Simulation summary

RPBE predicts that Al₃AsGa₃P₅ (No. 156) has a direction-averaged hole mass mh (harmonic mean) of 0.323 m_e.

DFT-LDA predicts that pyrite-type P₂Si has a calculated VBM–CBM gap of 0.00 eV. Measurements on P2Si (phase not stated) find a band gap of 2.0 eV.

DFT-LDA gives B2 ScRu (Pm-3m) (+3% biaxial strain in the (111) plane) (remark: without LO-TO splitting) a highest-frequency Γ mode without LO–TO splitting of 232 cm⁻¹.

PW91 gives GeHfO₄ (No. 65) (-2.4% equibiaxial strain in (010)) a calculated VBM–CBM gap of 1.93 eV.